Calculated properties

bond scission in a free SnH3(NCO) molecule to form SnH3 and NCO by ωB97M-V//ωB97X-D3(BJ) (remark: not checked against measurements) => bond dissociation energy at 0 K 3.87 eV
HCHO* -> HCO* + H* on IrSi(011) with Si termination, in the b < a < c setting by rev-vdW-DF2 (remark: this method missed its lab check) => activation barrier from the adsorbed reactant 0.67 eV, energy of the transition state relative to the gas-phase reactant -1.17 eV
pristine Ru(0001), reaction [C5H6O2]H* + Ti(NMe2)4 → [C5H6O2]Ti(NMe2)3* + HNMe2 (Ti(NMe2)4 = tetrakis(dimethylamido)titanium) at a full inhibitor layer of acetylacetone (enol) (bound by Hacac → C5H7O2* + ½ H2; 2.5 per nm²), less one molecule per cell,, 1.57 nm² supercell by rev-vdW-DF2//r2SCAN+rVV10 (remark: not checked against measurements) => transition-state energy (relative to the separated reactants) -0.80 eV, reaction energy (from the separated reactants to the adsorbed products) -1.10 eV, reaction energy (from the separated reactants to the separated products) -1.01 eV
gaseous SeCl(NH2)⁻, doublet, in loosely held pieces, anion of: amidochloroselenium by ωB97X-D3(BJ) => Hirshfeld charge on the Se atom -0.20 e, Hirshfeld charge on the Cl atom -0.79 e, Hirshfeld spin population on the Se atom 0.65, Hirshfeld spin population on the Cl atom 0.00
hydroxylated monoclinic HfO2(-111) surface (2.3 terminal OH/nm², 2.3 bridging OH/nm²), Br atom (in Br2Hf; bonded to Hf, and to Hf of the surface; accepting an H bond from O) of the adsorbed product of the step O-H* + O-HfBr3* → (O)2HfBr2* + HBr (earlier: HfBr4 binds at O-H and loses Br as HBr), adsorption density 0.76 nm⁻² by r2SCAN ΔSCF on r2SCAN+rVV10 geometries (remark: not checked against measurements; the product may have lower forms) => core-level Br 3d5/2 binding-energy shift (relative to Br bonded to Hf in gaseous HfBr4) -2.43 eV, initial-state part of the Br 3d5/2 shift (relative to Br bonded to Hf in gaseous HfBr4) -1.35 eV, final-state (screening) part of the Br 3d5/2 shift (relative to Br bonded to Hf in gaseous HfBr4) -1.08 eV
amorphous SiCN:H with a hydrogen content of 21 at.% (simulation cell Si46N32C26H28), one Ne atom, at rest in the lowest-energy site of one cell, centered 2.6 Å from the nearest atom of the pristine glass, shortest contact Ne–H 2.61 Å by r2SCAN+rVV10 (remark: the glass is a bond-switching model) => Bader charge of Ne -0.02 e, largest displacement of an atom of the glass 0.02 Å, strain energy of the glass 0.00 eV
B4 ZnO, Pt-on-Zn substitution (PtZn), charge +1, spin 1/2, about Cs symmetry, nucleus: O with 4 Zn at 1.97 to 1.98 Å, 5.2 Å from the atom with the most spin, mean of 2 alike by HSE06 hybrid DFT (remark: rough, as it's sensitive to the k-mesh) => isotropic ¹⁷O hyperfine coupling a -3.85 MHz, axial ¹⁷O hyperfine coupling b (A∥ = a + 2b) -1.14 MHz
hexagonal GaN, Sb-on-N substitution (SbN), charge +1, spin 1/2, about C1 symmetry, nucleus: Ga with 3 N at 1.89 to 1.91 Å and 1 Sb at 2.48 Å, 2.48 Å from the atom with the most spin by HSE06 hybrid DFT (remark: the isotropic part lacks core polarization) => principal ⁶⁹Ga hyperfine value (smallest in size) 24.6 MHz, principal ⁶⁹Ga hyperfine value (middle in size) -108 MHz, principal ⁶⁹Ga hyperfine value (largest in size) -109 MHz
H3PO4-facilitated splitting of the Si(OH)3-OB(OH)2 cluster (borosilicate glass model) at its Si-O linkage by a water molecule in aqueous medium, associative pathway, 3 additional explicit waters, etchant concentration 1 mol/L by ωB97M-V/SMD//B3LYP-D4 (remark: this method missed its lab check) => Gibbs energy of the reactant complex relative to the separated reactants (25 °C) 19.0 kJ/mol, Gibbs energy of the first transition state relative to the separated reactants (Si-O forms, 25 °C) 64.8 kJ/mol, Gibbs energy of the first intermediate relative to the separated reactants (adduct, 25 °C) 55.2 kJ/mol, Gibbs energy of the second transition state relative to the separated reactants (2 H transfers, 25 °C) 71.7 kJ/mol, Gibbs energy of the second intermediate relative to the separated reactants (adduct, 25 °C) 69.5 kJ/mol, Gibbs energy of the third transition state relative to the separated reactants (Si-O breaks and H transfer, 25 °C) 69.7 kJ/mol
antimony substituting for germanium in a free-standing black-phosphorus-like puckered GeSe monolayer by HSE06 hybrid DFT (remark: such values missed their lab check) => transition level above valence band (+1/-1) 1.04 eV, transition level below conduction band (+1/-1) 0.87 eV, transition level relative to the vacuum level (+1/-1) -4.08 eV
GaN:Ca,Zr (16.7 and 16.7 cat%, respectively), layered hexagonal structure with the layers fixed flat, stress-free, Ga32Ca8Zr8N48 SQS supercell, one configuration by r2SCAN meta-GGA (remark: not checked against measurements) => energy relative to the wurtzite phase 246.0 meV per formula unit
the gas-phase reaction MoOF4 + Si(NH2)(OSiH3)3 → MoO(NHSi(OSiH3)3)F3 + HF, second reactant: a molecular model of an amino group on oxide; surface modeled: silicon oxynitride by ωB97M-V//ωB97X-D3(BJ) (remark: not checked against measurements) => activation enthalpy at 298 K (from separated reactants, singlet path) 19.4 kJ/mol